Calculated properties

Crystal & Space group & System & Method & Calculated Eg [eV] \\
\hline
LiCuAl2Se2S2 & C2, No. 5 & (1,1) superlattice & HSE06 hybrid DFT & 3.36 \\